Calculated properties

When holes in AgBi(SO4)2 [R-3] is calculated with r2SCAN + SOC, the Seebeck coefficient at 300 K (doping 1e+18 per cm³) is 738 μV/K, the Seebeck coefficient at 300 K (doping 1e+19 per cm³) is 539 μV/K, the Seebeck coefficient at 300 K (doping 1e+20 per cm³) is 342 μV/K and the Seebeck coefficient at 300 K (doping 1e+21 per cm³) is 153 μV/K.